Calculated properties

CaMnGe2O6 in C2/c, for T = 600 K by r2SCAN+U → phonon frequency below which 50% of the heat is carried for a grain size of 100 nm 80 1/cm, phonon frequency below which 90% of the heat is carried for a grain size of 100 nm 269 1/cm
NiMnTeO6 in P42nm, for T = 300 K by r2SCAN+U → phonon frequency below which 50% of the heat is carried for a grain size of 100 nm 125 1/cm, phonon frequency below which 90% of the heat is carried for a grain size of 100 nm 250 1/cm
LaY3S6 in P21/m, for T = 600 K by r²SCAN → phonon frequency below which 50% of the heat is carried for a grain size of 100 nm 58 1/cm, phonon frequency below which 90% of the heat is carried for a grain size of 100 nm 134 1/cm
KNaSmNbO5 in P4/nmm, at 300 K by r²SCAN → phonon frequency below which 50% of the heat is carried for a grain size of 100 nm 61 1/cm, phonon frequency below which 90% of the heat is carried for a grain size of 100 nm 378 1/cm